[hybrid DFT (HSE06)] HfNbRh6 (space group P4/mmm): density of states within about 0.2 eV of the Fermi level = 0.422 states/eV per atom
[SevenNet-l3i5 (machine-learned potential)] SrAg2Zn2 (space group I4/mmm) (remark: doubtful: it relaxed to a cell whose proportions differ from the given one's by over 8%): formation energy = -0.2 eV/atom